Calculated properties

r2SCAN gives S-for-Ni substitution at the CSL interface of NiAl(110) and WC-type TaN(0001) (Ta-terminated) (one impurity atom per 1.51 nm², near-coincidence match of 13:20 surface cells, in-plane rotation 16.1°, misfit accommodated by straining TaN 1.5% and -0.6%) (remark: this method missed its lab check; an idealized interface, with no sites tried inside the TaN; the host has moments that may be an artifact; the conductor would break within itself first) a Rice-Wang ΔW_sep per solute, solute retained on the cleaved NiAl surface (< 0 embrittling) of -1.40 eV and a ΔW_sep (solute on the NiAl fracture surface) of -0.15 J m-2. PBEsol predicts that C-segregated Cu(111)/Ru(0001) coincidence interface (areal solute density 1/0.72 nm⁻², commensurate 13:12 surface cells, θ = 16.1°, ε(Ru) = -2.7%, -2.7%) (remark: the same calculation in r2SCAN missed its lab check; an idealized interface, with no sites tried inside the Ru; the conductor would break within itself first) has a ΔW_sep per solute atom (Rice-Wang), solute on the Cu fracture surface, negative for embrittlement of 1.69 eV.